| Compound | Case | Method | Remark | C_Q(¹⁷O) [MHz] |
|---|---|---|---|---|
| non-crystalline InGaZnO4 | O atom (bonded to 1 In and 2 Ga; 2.66 Å from the defect) at an O vacancy holding one H (charge +1; as H on metal; the missing O was bonded to 3 In and 1 Ga; nearest metals Ga at 1.9 Å, In at 2.2 Å, In at 2.4 Å, In at 2.6 Å and Ga at 3.6 Å) | LAK on r²SCAN geometries | such values missed their lab check; a learned potential made the glass | 4.91 |